Simulation summary

Compound	Symmetry	Case	Method	Remark	Result
elemental silicon	-	interstitial yttrium, total magnetic moment 0 μB for q = +3 and 1 μB for q = +2	DD-r2SCAN	-	configuration coordinate displacement ΔQ for the +3/+2 transition 0.80 amu^½ Å; peak atomic displacement for the +3/+2 charge-state pair 0.04 Å
oxygen interstitial near the heterointerface of an amorphous Al2O3 film on amorphous InGa3Zn2O8	-	0.9 Å into the amorphous InGa3Zn2O8 from interface 2, bonded to 1 Al + 1 In + 1 O at charge +2, bonded to 1 Ga + 1 In + 1 Zn at charge -2	HSE	one site in one model; a metastable level; the glass itself may hold the carrier; not converged with the cell's size; this method missed its lab check; includes rebonding	configuration coordinate displacement ΔQ for the +2/+1 transition 6.7 amu^½ Å
monoclinic hafnium(IV) oxide	-	interstitial molybdenum, total magnetic moment 0 μB for q = +6 and 1 μB for q = +5	DD-r2SCAN	an unsure charge correction	configuration coordinate displacement ΔQ for the +6/+5 transition 2.18 amu^½ Å; peak atomic displacement for the +6/+5 charge-state pair 0.10 Å
aluminium nitride	-	yttrium incorporated on the aluminum sublattice complexed with a vacancy on the aluminum sublattice, μ_tot(q = -2) = 1 μB, μ_tot(q = -3) = 0 μB, q = -3 in a metastable atomic configuration	HISS	-	configuration coordinate displacement ΔQ for the -2/-3 transition 2.25 amu^½ Å; peak atomic displacement for the -2/-3 charge-state pair 0.32 Å
interstitial H near the interface of nitrided SiO2 on 4H-SiC(11-20)	-	host a-SiO2, depth from interface 2: 3.8 Å, bonded neighbors: 1 N at q = +1, 1 Si at q = -1	HSE	one site in one model; a metastable level; this method missed its lab check; includes rebonding	configuration coordinate displacement ΔQ for the 0/-1 transition 5.2 amu^½ Å
zircon-type hafnium(IV) silicate	-	vacancy on the silicon sublattice, total magnetic moment 2 μB for q = 0 and 1 μB for q = -1	HSE	the same atoms are lower as another defect	configuration coordinate displacement ΔQ for the 0/-1 transition 3.19 amu^½ Å; peak atomic displacement for the 0/-1 charge-state pair 0.31 Å
low quartz (silicon(IV) oxide)	-	hafnium incorporated on the silicon sublattice complexed with interstitial hydrogen, μ_tot(q = 0) = 1 μB, μ_tot(q = -1) = 0 μB, q = -1 in a metastable atomic configuration	HSE	one charge is never the lowest (negative U)	configuration coordinate displacement ΔQ for the 0/-1 transition 6.30 amu^½ Å; peak atomic displacement for the 0/-1 charge-state pair 0.86 Å
β-gallium sesquioxide	-	nitrogen incorporated on the oxygen sublattice, O site type: 3 × Ga at mean 1.87 Å, spin polarization 1 μB at q = 0 and 0 μB at q = -1, metastable minimum used for q = -1	HSE	-	configuration coordinate displacement ΔQ for the 0/-1 transition 1.97 amu^½ Å; peak atomic displacement for the 0/-1 charge-state pair 0.19 Å
alpha-aluminum(III) oxide	-	interstitial carbon, μ_tot(q = +1) = 1 μB, μ_tot(q = 0) = 0 μB, q = 0 in a metastable atomic configuration	DD-r2SCAN	one charge is never the lowest (negative U)	configuration coordinate displacement ΔQ for the +1/0 transition 5.23 amu^½ Å; peak atomic displacement for the +1/0 charge-state pair 1.00 Å
InGaZnO4	P2/m	Zn on Ga's site, with its cations ordered, net spin 2 μB at charge +1 and 1 μB at charge 0, in a metastable form at charge +1	HISS	-	configuration coordinate displacement ΔQ for the +1/0 transition 3.51 amu^½ Å; peak atomic displacement for the +1/0 charge-state pair 0.20 Å
zinc-blende SiGe	F-43m	S on Si's site, an ordered alloy, net spin 0 μB at charge +2 and 1 μB at charge +1	HSE	-	configuration coordinate displacement ΔQ for the +2/+1 transition 0.60 amu^½ Å; peak atomic displacement for the +2/+1 charge-state pair 0.02 Å
beta-trisilicon tetranitride	-	arsenic incorporated on the nitrogen sublattice, 3-coordinate N site, mean N–Si bond length 1.74 Å, spin-only moments 1 μB (charge -3) and 0 μB (charge -4)	r²SCAN	it has rearranged away from the named sites; one charge is never the lowest (negative U); an unsure charge correction	configuration coordinate displacement ΔQ for the -3/-4 transition 3.89 amu^½ Å; peak atomic displacement for the -3/-4 charge-state pair 0.36 Å